| Formula | Symmetry | Method | Result |
|---|---|---|---|
| monoclinic CsH2AsO3S | No. 8 | HSE06 | calculated band gap 4.89 eV |
| monoclinic TmCrCl6 | No. 5 | r²SCAN+U+rVV10 | formation energy per atom -2.00 eV atom⁻¹ |
| monoclinic Ti8C4N3 | No. 12 | r2SCAN | formation energy per atom -1.38 eV atom⁻¹ |
| Mg6Zn2In | Immm | r2SCAN | real permittivity ε′ at 633 nm -31; imaginary part of the relative permittivity at 633 nm 19 |